Calculated properties

formula, system, theory, remark, result
H diffusion into the stepped Ir(211) surface, "hydrogen at 1.4 atoms per nm², moving from its lowest energy minimum at depths up to 2.15 Å to its lowest at depths of 2.15 to 4.3 Å", RPBE on rescaled rev-vdW-DF2 geometries, -, overall classical barrier height (ZPE excluded) 0.57 eV
"near-interfacial silicon vacancy in a SiO₂/Si₀.₇₅Ge₀.₂₅ heterostructure ((001) orientation, Si₀.₇₅Ge₀.₂₅ strained in plane to match silicon)", "Si₀.₇₅Ge₀.₂₅ side of interface 2, depth 2.0 Å, 4 Si first neighbours", HISS, one site in one model; one charge is only metastable; the defect moves or rebonds away from this site; includes a wider rearrangement of the stack; not converged with the cell's size; the same calculation in HSE06 missed its lab check, (+2/0) charge transition level above the VBM of Si₀.₇₅Ge₀.₂₅ -0.68 eV; (0/-1) charge transition level above the VBM of Si₀.₇₅Ge₀.₂₅ 1.55 eV; (0/-2) charge transition level above the VBM of Si₀.₇₅Ge₀.₂₅ 1.55 eV; (-1/-2) charge transition level above the VBM of Si₀.₇₅Ge₀.₂₅ 1.54 eV
"surface reaction CHCHCHCCH_ads → CHCHCH_ads + CHC_ads on TaSi₂(101̄2), Si termination", -, optB88-vdW//rev-vdW-DF2, not checked against measurements, reaction energy at infinite separation of the adsorbed species -0.75 eV
H-terminated Ge(100)-(2×1) (one H per dimer atom), "loss peak (mostly the Ge-H stretch of GeH bonded to three Ge) in the infrared difference spectrum (after less before, reacting groups only, field normal to the surface, 20 cm-1 line width) of the step Ge-H* + Hf(NMe2)4 → Ge-Hf(NMe2)3* + HNMe2, supercell cross-section 1.3 nm²", r2SCAN+rVV10, "not checked against measurements; this method's intensities are noisy on Si and Ge, and weak ones by twofold or more; the product may have lower forms", "integrated IR intensity of a single line as high as the loss peak, per cell 110 km/mol"
β-phase Ga₂O₃ (C2/m) at a doping level of 1.6×10²¹ cm⁻³ (I substituting for 2.78% of the O atoms), "periodic array of neutral dopants, site beside 3 Ga (1 of them tetrahedral), at the undoped r2SCAN lattice, no spin-orbit coupling", LAK on r2SCAN geometries, not checked against measurements; forms that distort the whole host were lower, number of conduction electrons per impurity atom 1
Ni in place of one Ru atom 2.2 Å below the Ru/Si-terminated CsCl-type RuSi(110) surface, -, r2SCAN+rVV10 on rescaled rev-vdW-DF2 geometries, the same calculation in rev-vdW-DF2 missed its lab check on pure metals, substitution energy relative to bulk Ru and ferromagnetic bulk Ni 0.85 eV; segregation energy E_seg with respect to the same type of site at a depth of 4.2 Å (negative if this site is favoured) -0.43 eV
gaseous RuBr2, name: ruthenium dibromide, ωB97M-V without VV10//ωB97X-D3(BJ), -, dipole moment 0.00 D
"indium zinc oxide (amorphous, 1 In per 1 Zn)", "O atom (neighbours Zn at 2.01 Å (which has 4 O), In at 2.12 Å (5 O), In at 2.24 Å (5 O)), quenched sample no. 1, free of defects, convolved with a 1 eV broadening function, energies calibrated on the observed peak of ZnO", r2SCAN with half a core hole, not checked against measurements; a learned potential made the glass, maximum cross-section σ_max of the 1st of 2 O K-edge absorption peaks 1.16 Mb; oxygen K-edge photoabsorption cross section at peak 2 of 2 0.72 Mb
amorphous SiO₂ surface with an OH density of 4.1 nm⁻², "reaction CHO2* + H2O → HCOOH + OH* at a full inhibitor layer of HCOOH (bound by HCOOH + OH* → CHO2* + H2O; 4.1 per nm²), in-plane cell area 1.45 nm², pressure of the gas 10 Pa", transition-state theory on ωB97M-V//r2SCAN+rVV10, r2SCAN+rVV10 missed its lab check on layers' densities and losses; one patch of a glass that a learned potential made; the reference surface relaxed to a lower form; the slab has a lower form, "Arrhenius activation energy for reaction from the adsorbed state (250 °C) 0.36 eV; lg(k/s⁻¹) for the reaction starting from the adsorbed state, 250 °C 6.9; log10 of the rate constant of the reverse reaction in s⁻¹ at 250 °C 5.5; Arrhenius activation energy for desorption of the gaseous product at 250 °C 0.41 eV; lg(k_des/s⁻¹) for gaseous product desorption, T = 250 °C 12.2; log10 of the fraction of impinging molecules that react at 250 °C -3.9"
"NEt3 adsorbed on TiN(111), with a full layer of O in the places of the next N", "coverage 1.08 per nm², intact", rev-vdW-DF2, an idealized termination; a bond of the surface opens, minimum N-Ti distance between adsorbate N and surface Ti 2.16 Å
"amorphous Si₃N₄, surface groups: 4.3 NH₂/nm² + 4.3 NH/nm²", "reaction N-H* + Ru(EtCp)2 → N-Ru(EtCp)* + EtCpH (Ru(EtCp)2 = bis(ethylcyclopentadienyl)ruthenium) at a full inhibitor layer of dichlorodimethylsilane (bound by SiMe2Cl2 + H* → SiC2H6Cl* + HCl; 2.6 per nm²), simulation cell cross-section 1.16 nm²", rev-vdW-DF2//r2SCAN+rVV10, not checked against measurements; its edge-sharing tetrahedra may be unusually reactive; one patch of a glass that a learned potential made; the separated products may be too high; the slab has a lower form, "overall reaction energy, separated reactants to separated products 2.22 eV"
rock-salt TaC Σ17 (223)[11̄0] symmetric tilt grain boundary, -, RPBE, not checked against measurements, interfacial energy of the grain boundary 2.090 J/m²